First-principles data

With HSE06, we obtain for the Ag-H pair (Ag$_{Si}$–H$_{i}$) in Si-I (in its lowest form at each charge) (remark: the spin is unsure; it may have changed its form) a (0/-1) charge transition level above the VBM at +1.5% hydrostatic volume change of 0.776 eV, an ε(0/-1) − E$_{VBM}$ at -2% (001) biaxial strain, lowest-energy orientation of 0.715 eV and an ε(0/-1) − E$_{VBM}$ at +2% (001) biaxial strain, lowest-energy orientation of 0.572 eV.